- reaction Ir(C2H4)2(Cp)* → Ir(C2H4)(Cp)* + C2H4* on Ir(211) precovered with 4.4 CO per nm², 1.82 nm² surface supercell: RPBE//rev-vdW-DF2 (remark: this method puts whole depositions too far uphill; an adsorbate's ring lies on the surface, and has nearly left its metal) reaction energy (each species adsorbed separately) -1.26 eV
- Si incorporated on an interfacial Al lattice site in a commensurate RuAl(110)/Ti(0001) heterostructure, most open Al site substituted, 1 solute/1.26 nm², supercell of 10:18 surface cells, relative rotation 5.3°, strain in Ti -2.2% and -4.2%: r2SCAN (remark: not checked against measurements; an idealized interface, with no sites tried inside the Ti; a lower structure may exist; a lower, rearranged form isn't counted) segregation energy from a substitutional site in bulk RuAl (negative if bound) 0.06 eV
- glassy Ga2O3, Ga atom (bonded to 5 O; 3.77 Å from the defect) at an O vacancy holding one H (charge -1; as H on metal; the missing O was bonded to 3 Ga; nearest metals Ga at 1.7 Å, Ga at 1.9 Å, Ga at 2.1 Å, Ga at 3.1 Å and Ga at 3.3 Å): HSE06 on r2SCAN geometries (remark: such values missed their lab check; a learned potential made the glass; metals trap two of the electrons; includes a lasting rearrangement of the glass; the sign means little, as η is near 1) quadrupole coupling C_Q of ⁷¹Ga 31.8 MHz
- wurtzite gallium nitride, Ca–F complex (Ca_Ga–F_i), charge -2, Cs symmetry, local vibrational mode: the 3rd highest of 8 found about its light atoms, mostly of atoms other than the defect's F: RPBE at r2SCAN's lattice (remark: further local modes may be missing) harmonic wavenumber 777 cm-1
- monoclinic zirconia, Hf–Si complex (Hf_Zr–Si_Zr), charge 0, atom: Si with 4 O at 1.64 to 1.71 Å, part of the defect: PBEsol ΔSCF on r2SCAN geometries (remark: such values missed their lab check; the frozen core may make Si's shifts 10 to 20% too large) core-level Si 2p binding-energy shift (relative to Si on Zr's site at charge 0) 0.03 eV
- NiCp(NO) adsorbed on Si-terminated NiSi2(111) precovered with 15.6 Ni per nm², 1.15 nm² surface supercell: RPBE//rev-vdW-DF2 (remark: the same calculation in rev-vdW-DF2 missed its lab check on clean surfaces) adsorption energy (negative if bound) -0.86 eV
- ScF3(100) (6-fold coordinated site), reaction Sc* + 3 F* + SiI4(g) → Sc vacancy + ScF2I(g) + SiFI3(g) at a top Sc atom (originally bonded to 6 F), surface unit cell of 1.62 nm²: RPBE//r2SCAN+rVV10 (remark: r2SCAN+rVV10 missed its lab check on which materials etch; includes a rearrangement of the surface; the vacancy's form may be peculiar to r2SCAN+rVV10) overall reaction energy per atom removed 3.92 eV
- Pd in place of one Mo atom 2.4 Å below the Si-terminated hexagonal MoSi2(10-11) surface: r2SCAN+rVV10 on rescaled rev-vdW-DF2 geometries (remark: the same calculation in rev-vdW-DF2 missed its lab check on pure metals) substitution energy (Pd taken from solid Pd, Mo returned to solid Mo) 0.81 eV, segregation energy (from the like site 4.6 Å deep, negative if this site is favored) -0.73 eV
- ZnF2(110) with one added ZnF2 unit, reaction Zn* + F* + CH3OH(g) → Zn(OCH3)* + HF(g) at the added Zn atom (originally bonded to 5 F), surface unit cell of 1.65 nm²: RPBE//r2SCAN+rVV10 (remark: not checked against measurements) reaction energy of the ligand's uptake 0.34 eV
- MgCp2 adsorbed on bare monoclinic HfO2(-111), molecular adsorbate, areal density 0.76 nm⁻²: r2SCAN+rVV10 (remark: partly dissociated, with a bond stretched by over 18%) deformation energy of the surface 1.74 eV, deformation energy of the adsorbate 3.37 eV, interaction energy of the deformed adsorbate and surface -7.67 eV, nonlocal dispersion term of the adsorption energy -0.90 eV
- slab of Al0.25Ga0.75N with Si3N4-covered polar faces, Ga atom (bonded to 3 N at 1.95 to 2.02 Å; 1.8 Å from the defect's centre; 4.0 Å into the Al0.25Ga0.75N from the interface at the N face (000-1) of Al0.25Ga0.75N) at an N vacancy (charge -1; 3.3 Å into the Al0.25Ga0.75N from the interface at the N face (000-1) of Al0.25Ga0.75N) in a stack: PBEsol ΔSCF on HSE06 geometries (remark: atoms' shifts narrowly missed their lab check; one small model of the interface) core-level Ga 2p binding-energy shift (relative to the mean line inside the Al0.25Ga0.75N without the defect) -0.38 eV, initial-state part of the Ga 2p shift (relative to the mean line inside the Al0.25Ga0.75N without the defect) 0.06 eV, final-state (screening) part of the Ga 2p shift (relative to the mean line inside the Al0.25Ga0.75N without the defect) -0.44 eV
- zircon (ZrSiO4), As in an interstitial position (As_i), each chemical potential set to the energy per atom of the pure element: HSE06 (remark: a lower state may be missing; not checked against measurements) formation energy with Fermi level at valence band top (charge +1) 4.42 eV, formation energy with Fermi level at valence band top (charge -1) 12.45 eV, formation energy with Fermi level at valence band top (charge -3) 22.67 eV
- GeSe with an amorphous structure, reaction Ge-Se + H2O → Ge-OH + H-Se of one molecule with one Ge-Se bond, one bond chosen for product stability, 2.4 Å long, coordination 4 Se at the attacked Ge and 2 Ge at the leaving Se, angle at that Se 94°: r2SCAN+rVV10 (remark: not checked against measurements; a learned potential made the glass) energy of the molecule beside the bond before it reacts (relative to the free gas and the empty glass) -0.17 eV
- polar orthorhombic Hf0.5Zr0.5O2 with Sn substituting for 6.25% of the cations, single-domain (111) epitaxial film at -2% in-plane biaxial strain, single Hf15Zr15Sn2O64 SQS, 1 ∥ long axis, 3 ∥ polarization defined relative to the fluorite phase: r2SCAN+rVV10 (remark: not checked against measurements) elastic constant C11 430 GPa, elastic constant C22 414 GPa, elastic constant C33 388 GPa, elastic constant C23 138 GPa, elastic constant C13 131 GPa, elastic constant C12 179 GPa
- (0001) surface of hexagonal La2O3, initially bare, after adsorbing 11.6 HBr per square nanometre, surface unit cell of 1.20 nm²: r2SCAN+rVV10 (remark: a rebuilt layer, which a real surface needn't reach) shift of the vacuum level from the unmodified surface (against the potential deep in the slab) 2.05 eV
- H-terminated Ge(110) (one H per surface Ge atom), etch step (*Ge)(*GeH)2Ge• + ClF3(g) → (*Ge)(*GeH)2GeF + ClF2(g) (the dangling bond taking F from ClF3), 1.36 nm² supercell: RPBE//r2SCAN+rVV10 (remark: not checked against measurements; a structure isn't fully relaxed; other bonds change too) reaction energy (from the separated reactants to the separated products) -2.66 eV, desorption energy of the gaseous product 1.53 eV
- amorphous Ga-Zn mixed oxide with a molar Ga-to-Zn ratio of 1:5, O atom (of a hydroxyl; neighbours Zn at 1.92 Å (which has 4 O), Zn at 2.08 Å (5 O), Zn at 2.09 Å (4 O); H at 1.003 Å; 1.0 Å from the defect) at interstitial H (charge +1; as a hydroxyl; nearest metals Zn at 2.5 Å, Zn at 2.6 Å, Zn at 2.6 Å, Zn at 2.7 Å and Zn at 2.7 Å): HSE06 on r2SCAN geometries (remark: such values missed their lab check; a learned potential made the glass; includes a lasting rearrangement of the glass) quadrupole coupling C_Q of ¹⁷O -4.33 MHz, field-gradient asymmetry η 0.41
- Zn4SeS3 [P-43m], interstitial Ru, an ordered alloy: DD-RSH-CAM (remark: a lower state may be missing; this method missed its lab check on levels) emission width at 300 K (electron capture at charge +2) 0.41 eV
- amorphous Ga-Zn mixed oxide with a molar Ga-to-Zn ratio of 5:1, H atom (neighbours Ga at 1.55 Å (which has 3 O), Zn at 1.93 Å (4 O), Zn at 2.15 Å (4 O); nearest O at 2.33 and 2.37 Å) at an O vacancy with one H 3.9 Å away (charge -1; as H on metal; the missing O was bonded to 2 Ga and 2 Zn; the metals nearest to the vacant site are Ga at 1.4 Å, Ga at 1.7 Å, Ga at 2.1 Å, Ga at 3.0 Å and Ga at 3.6 Å): LAK on r2SCAN geometries (remark: such values missed their lab check, which had only other elements; a learned potential made the glass; metals trap two of the electrons) quadrupole coupling C_Q of ²H 0.088 MHz, field-gradient asymmetry η 0.23
- antimonselite (antimony selenide), substitutional Sr on the Sb site (Sr_Sb), substitutional on Wyckoff letter c (multiplicity 4), selenium coordination number 6, mean neighbour distance 2.95 Å: HSE06 (remark: not checked against measurements) highest stable charge 1 e, lowest stable charge -1 e
- cubic ScAl [Pm-3m, no. 221], Ru diffusion by exchange with a vacancy, substituting for Al, as a complex with a vacant Al site: optB86b-vdW on r2SCAN geometries (remark: not checked against measurements) solute-vacancy binding energy (positive if they attract) 0.12 eV
- (Sc, Mo) co-doped rutile TiO2 with 2 Sc and 1 Mo on Ti sites in 16 formula units, energetically most favorable arrangement found, stress-free monoclinic cell (Cm), referred to ideal rutile axes with a ≤ b: PBEsol (remark: not checked against measurements; the rutile cell can't hold a distortion that may lower it; functionals give different space groups; the cell is polar, so this may be a frozen ferroelectric's response; undoped rutile TiO2 comes out much too soft; includes local shifts around the defects) ionic polarization from formal charges 4.0 μC/cm²
- amorphous organosilicate dielectric (SiCOH) containing one -CH3 group per silicon atom (simulated as Si22C22O33H66), one Cl2 molecule, most stable site in a single supercell, center 1.91 Å from the nearest unperturbed host atom, shortest guest–host distance d(Cl–H) = 2.68 Å: PBE0-D3(BJ) on r2SCAN+rVV10 geometries (remark: not checked against measurements; the glass is a bond-switching model; for the intact gas, which may also react with the glass) solution energy (from the free gas, negative if bound) -0.40 eV
- c-silicon, interstitial Si (Si_i), M_tot = 0 μ_B at q = 0, M_tot = 1 μ_B at q = -1: HSE06 (remark: such barriers missed their lab check, and real ones can be far lower) classical capture barrier from the configuration-coordinate curves (electron capture at charge 0) 0.00 eV, Marcus capture barrier (electron capture at charge 0) 0.00 eV